{"compound": "Al₂B₂N₃As", "space_group": "No. 187", "method": "LAK", "calculated bandgap [eV]": 0.00}